DFT-r2SCAN run on amorphous HfO2 with 6.7 OH per nm², then modified (OH replaced by Cl: 0.8 per nm²), recoil ejection of HfCl from the surface, kick along the outward normal to the group HfCl as a whole, which has 6 Hf-O bonds to the surface and whose Hf lies 2.19 Å below the highest atom, 1.19 nm² cell at 0 K (remark: not checked against measurements; a learned potential made the glass) finished: energy cost of removing a neutral HfCl group with both fragment and surface held rigid = 20.82 eV